DFT results

According to HSE06, the (010) surface of HfZrO4 (P21/m) (3.6 Å film) has a valence band maximum below the vacuum level of 7.1 eV.

At the PBE+rVV10L level, the (11-20) surface of Pb2SSe (R-3m) (8.5 Å film) shows an electron affinity of 3.5 eV.

According to HSE06@PBE, a 2D sheet of monoclinic Pt₂S₇SeSn₂ (Cm) (1L nanosheet) has a calculated min. direct gap of 2.720 eV.

According to GGA-PBEsol, tetragonal O₄ScTa (I4̄m2) has a calculated largest gap near E_F of 2.674 eV and a calculated HOMO-LUMO energy gap ΔE_HL of 2.674 eV.

At the MACE-MPA-0 (machine-learned potential) level, Na substituting for Hf in HfTi2C3 (P-3m1) (1 in 4) shows a substitution energy of 6.4 eV.

According to PW91, CrB-type BV(001) surface (film thickness 7.4 Å) (remark: doubtful: it includes the strain energy of another functional's geometry) has an E_surf of 3.8 J m⁻².

At the GGA-PBE level, rhombohedral Fe₂O₃(0001) surface (R3̄c) (film thickness 6.6 Å) (remark: doubtful: it includes the strain energy of another functional's geometry) shows an E_surf of 1.1 J m⁻². In the lab, Fe2O3 (R-3c) shows a mean surface energy of 1.357 J/m².

At the GGA-PBEsol level, a neutral Si vacancy in diamond cubic Si (Fd-3m) (32-atom cell, from the pure elements) shows a formation energy E_f of 3.7 eV. When Si (Fd-3m) is measured, the vacancy formation energy is 3.6 eV (error 0.5 eV).